We ran HSE06 on an O atom (bonded to 3 Zr at 2.02 to 2.12 Å; 2.7 Å from the defect's centre; 4.3 Å into the amorphous ZrO2 from the interface) at an O vacancy (charge +1; spin moment 1 μB; 5.6 Å into the amorphous ZrO2 from the interface) in a stack of bilayer of a-ZrO2 on top of a-Al2O3 (remark: one small model of the interface; includes a wider rearrangement of the stack) and found that its intrinsic-atomic-orbital (IAO) charge of O (ground state) is -0.76 e.

When an O atom (bonded to 2 Si at 1.62 to 1.65 Å with an angle of 132°; 2.6 Å from the defect's centre; 6.3 Å into the amorphous SiO2 from the interface) at an O vacancy (charge 0; 4.9 Å into the amorphous SiO2 from the interface) in a stack of m-HfO2(001)/a-SiO2 heterostructure is calculated with HSE06 (remark: one small model of the interface), the intrinsic-atomic-orbital (IAO) charge of O (ground state) is -0.91 e.

We ran HSE06 on an O atom (bonded to 2 Si at 1.60 to 1.63 Å with an angle of 136°; 4.9 Å from the defect's centre; 1.7 Å into the amorphous SiO2 from the SiO2/HfO2 interface nearest the channel's upper face) at an O vacancy (charge 0; 0.1 Å into the amorphous HfO2 from the SiO2/HfO2 interface nearest the channel's upper face) in a stack of HfO2 on Si(001) with an interfacial SiO2 layer (remark: one small model of the interface; includes a wider rearrangement of the stack; atoms move off their sites) and found that its intrinsic-atomic-orbital (IAO) charge of O (ground state) is -0.92 e.

We ran HSE06 on an O atom (bonded to 1 H at 0.97 Å and 2 Hf at 2.18 to 2.25 Å; bonded to the added H; 1.1 Å into the amorphous HfO2 from the interface) at an O vacancy with added 2 H (charge +4; 0.3 Å into the amorphous In3GaZn2O8 from the interface) in a stack of amorphous HfO2 on amorphous In3GaZn2O8 (remark: one small model of the interface; includes a wider rearrangement of the stack; the passivant doesn't stay bonded at the defect) and found that its intrinsic-atomic-orbital (IAO) charge of O (ground state) is -0.82 e.

When an O atom (bonded to 2 Si at 1.64 to 1.66 Å with an angle of 144°; 3.7 Å from the defect's centre; 0.4 Å into the Si from the interface) at a Si dangling bond (backed by three Si, a model of the Pb1 centre) with added S (charge +1; at the interface) in a stack of SiO2 film on the Si(001) substrate is calculated with HSE06 (remark: one small model of the interface), the intrinsic-atomic-orbital (IAO) charge of O (ground state) is -0.89 e.

We ran HSE06 on an O atom (bonded to 1 O at 1.45 Å, 1 Ga at 1.97 Å and 1 In at 2.23 Å; 3.3 Å from the defect's centre; 3.2 Å into the amorphous InGa3Zn2O8 from the interface) at a Ga vacancy with added H (charge 0; 1.5 Å into the amorphous InGa3Zn2O8 from the interface) in a stack of bilayer of a-Al2O3 on top of a-InGa3Zn2O8 (remark: one small model of the interface; includes a wider rearrangement of the stack; atoms move off their sites) and found that its intrinsic-atomic-orbital (IAO) charge of O (ground state) is -0.44 e.

We ran HSE06 on an added O atom (bonded to 3 Zr at 2.03 to 2.30 Å; 3.2 Å into the amorphous ZrO2 from the SiO2/ZrO2 interface nearest the channel's lower face) at interstitial O (charge -2; 3.2 Å into the amorphous ZrO2 from the SiO2/ZrO2 interface nearest the channel's lower face) in a stack of ZrO2 on Si(001) with an interfacial SiO2 layer (remark: one small model of the interface; includes a wider rearrangement of the stack) and found that its intrinsic-atomic-orbital (IAO) charge of O (ground state) is -0.83 e.

We ran HSE06 on an O atom (bonded to 1 H at 0.97 Å and 2 Hf at 2.15 to 2.18 Å; bonded to the added H; 0.1 Å into the amorphous InGa3Zn2O8 from the interface) at an O vacancy with added 2 H (charge +4; 1.0 Å into the amorphous HfO2 from the interface) in a stack of bilayer of a-HfO2 on top of a-InGa3Zn2O8 (remark: one small model of the interface; includes a wider rearrangement of the stack; the passivant doesn't stay bonded at the defect) and found that its intrinsic-atomic-orbital (IAO) charge of O (ground state) is -0.76 e.

We ran HSE06 on an O atom (bonded to 3 Al at 1.78 to 1.93 Å; 2.3 Å from the defect's centre; 4.6 Å into the amorphous Al2O3 from the other interface) at an O vacancy (charge 0; 5.4 Å into the amorphous Al2O3 from the interface) in a stack of β-Ga2O3(-201) capped with amorphous Al2O3 (remark: one small model of the interface; the glass has partly ordered) and found that its intrinsic-atomic-orbital (IAO) charge of O (ground state) is -0.90 e.

When an O atom (bonded to 2 Si at 1.62 to 1.63 Å with an angle of 147°; 2.3 Å from the defect's centre; 4.5 Å into the amorphous SiO2 from the interface) at an O vacancy (charge 0; 5.6 Å into the amorphous SiO2 from the interface) in a stack of Si0.75Ge0.25(001)/SiO2 heterostructure with the Si0.75Ge0.25 epitaxially strained to Si is calculated with HSE06 (remark: one small model of the interface; the alloy is an ordered stand-in), the intrinsic-atomic-orbital (IAO) charge of O (ground state) is -0.93 e.

When an O atom (bonded to 4 Al at 1.77 to 2.15 Å; 4.8 Å from the defect's centre; 5.0 Å into the amorphous Al2O3 from the interface) at an O vacancy (charge +2; 0.8 Å into the amorphous Al2O3 from the interface) in a stack of Al2O3/In0.5Ga0.5As(001) with the substrate ending in a cation plane is calculated with HSE06 (remark: one small model of the interface; the alloy is an ordered stand-in; atoms move off their sites), the intrinsic-atomic-orbital (IAO) charge of O (ground state) is -0.85 e.

When an O atom (bonded to 4 Al at 1.87 to 2.20 Å; 4.7 Å from the defect's centre; 4.0 Å into the amorphous Al2O3 from the interface at the C face (000-1) of 4H-SiC) at an O vacancy (charge +2; 1.8 Å into the amorphous Al2O3 from the interface at the C face (000-1) of 4H-SiC) in a stack of Al2O3/4H-SiC(0001) is calculated with HSE06 (remark: one small model of the interface; includes a wider rearrangement of the stack; atoms move off their sites), the intrinsic-atomic-orbital (IAO) charge of O (ground state) is -0.85 e.